PtSTe (space group P21/m), (010) surface, 13.6 Å film by PBEsol => N(E) within ~0.2 eV of E_F 0.373 states/eV per atom
Co1 Ga1 Ir1 Sc1 (space group F4̄3m) by BEEF-vdW => N(E) within ~0.2 eV of E_F 0.261 states/eV per atom, mean magnitude of the group velocity on the Fermi surface 3.189 10⁵ m/s
LaAu2ZnAl (space group I-4m2) by PBEsol => N(E) within ~0.2 eV of E_F 0.672 states/eV per atom
C2 Cr1 Ta1 V1 (space group R3m) by optPBE-vdW => N(E) within ~0.2 eV of E_F 0.711 states/eV per atom
Ag1 Al3 Fe2 (110) (space group P4/mmm), d_slab = 8.1 Å by PBEsol => N(E) within ~0.2 eV of E_F 0.902 states/eV per atom, highest spin moment of any atom 1.930 μ_B
Ni2SeS3 (space group P-3m1), sheet, 2 layers by r2SCAN+D3(BJ) => N(E) within ~0.2 eV of E_F 0.403 states/eV per atom
La1 Ru1 Si2 (010) (space group P2₁/m), d_slab = 10.2 Å by HSE06 => N(E) within ~0.2 eV of E_F 0.268 states/eV per atom
Cu1 Ga1 Ge1 (110) (space group F4̄3m), d_slab = 6.1 Å by HSE06 => N(E) within ~0.2 eV of E_F 0.447 states/eV per atom
Mn1 Sb1 Ti1 (100) (space group P4/nmm), d_slab = 4.1 Å by PBEsol => N(E) within ~0.2 eV of E_F 1.131 states/eV per atom
Ir2 La4 Rh1 (110) (space group C2/m), d_slab = 12.2 Å by HSE06 => N(E) within ~0.2 eV of E_F 0.570 states/eV per atom
PtAg (space group P4/nmm), (110) surface, 5.9 Å film by PBEsol => N(E) within ~0.2 eV of E_F 0.891 states/eV per atom
AgCuGa4 (space group P4/mmm) by r²SCAN => N(E) within ~0.2 eV of E_F 0.274 states/eV per atom
Mn1 Pd1 Si2 Y1, thin (100)-oriented layer, ~8 Å thick, outermost Mn replaced by Re by r²SCAN => N(E) within ~0.2 eV of E_F 0.497 states/eV per atom, spin polarisation in the vicinity of the Fermi level 6.97 %, highest spin moment of any atom 3.475 μ_B
Ag1 Pt4, thin (101)-oriented layer, ~10 Å thick ({531} of the parent cubic lattice) by HSE06 => N(E) within ~0.2 eV of E_F 0.860 states/eV per atom
TiTa2Ru4Al (space group P4/mmm), (110) surface, 4.4 Å film by r²SCAN => N(E) within ~0.2 eV of E_F 0.666 states/eV per atom
LaPd2Au (space group Pmma) by SOGGA => N(E) within ~0.2 eV of E_F 0.312 states/eV per atom
Al4 Fe5 Ga1 (110) (space group P4/mmm), d_slab = 8.1 Å by HSE06 => N(E) within ~0.2 eV of E_F 0.191 states/eV per atom, spin polarisation in the vicinity of the Fermi level 33.77 %, highest spin moment of any atom 2.922 μ_B
Ag4 Cu1 (0001) (space group R3̄m), d_slab = 11.4 Å by r²SCAN => N(E) within ~0.2 eV of E_F 0.270 states/eV per atom
Pd1 Rh3 (110) (space group P4/mmm), d_slab = 7.6 Å by GAM (remark: doubtful) => N(E) within ~0.2 eV of E_F 2.020 states/eV per atom
V8Au (space group I4/mmm), (100) surface, 4.4 Å film by r²SCAN => N(E) within ~0.2 eV of E_F 1.115 states/eV per atom
In2 Te1, thin (100)-oriented layer, ~9 Å thick by LDA => N(E) within ~0.2 eV of E_F 0.349 states/eV per atom
IrPt2S6 (space group C2/m), sheet, 1 layer by r2SCAN+SOC => N(E) within ~0.2 eV of E_F 0.498 states/eV per atom
As2 Ca1 Cu2 (space group P4/nmm) by LDA => N(E) within ~0.2 eV of E_F 0.282 states/eV per atom
Ge6 Ta2 Ti1 (001) (space group C222), d_slab = 20.2 Å by HSE06 => N(E) within ~0.2 eV of E_F 0.446 states/eV per atom
Fe2 Ni1 Pd1 Pt2 (010) (space group Cm), d_slab = 5.7 Å by PBEsol => N(E) within ~0.2 eV of E_F 1.053 states/eV per atom, spin polarisation in the vicinity of the Fermi level -53.55 %, highest spin moment of any atom 3.291 μ_B
Mg4PdZn2, (0001) film, about 7 Å thick (on the ordered crystal's own axes), with In for the outermost Mg by optB88-vdW (remark: doubtful) => N(E) within ~0.2 eV of E_F 0.506 states/eV per atom
CsCl-type thorium monoselenide (110), d_slab = 15.3 Å by TASK => N(E) within ~0.2 eV of E_F 0.587 states/eV per atom
Cu2 La1 Zn4 (101) (space group I4/mmm), d_slab = 12.1 Å by r²SCAN => N(E) within ~0.2 eV of E_F 0.470 states/eV per atom
La4 Mg5 Y1 (space group P4/mmm) by vdW-DF2 => N(E) within ~0.2 eV of E_F 1.149 states/eV per atom
Cr3GaC (space group Cmcm), (110) surface, 10.9 Å film by PBEsol (remark: doubtful) => N(E) within ~0.2 eV of E_F 0.937 states/eV per atom
Bi4 Ni1 (100) (space group P4/nbm), d_slab = 13.0 Å by HSE06 (remark: doubtful) => N(E) within ~0.2 eV of E_F 0.441 states/eV per atom
Ni2 Pt7, thin (112̄0)-oriented layer, ≈7-Å-thick layer, film plane {211} in the underlying cubic frame, outermost Pt exchanged for Au by LDA => N(E) within ~0.2 eV of E_F 1.523 states/eV per atom, spin polarisation in the vicinity of the Fermi level -38.37 %, highest spin moment of any atom 0.794 μ_B